Simulation summary

In7P5As2 [I-4m2], +1.5% biaxial strain parallel to (100)
functional: r2SCAN meta-GGA
volume: 27.0 Å³/atom

AgNCO [Cmcm], under 8 GPa pressure
functional: rev-vdW-DF2
volume: 12.1 Å³/atom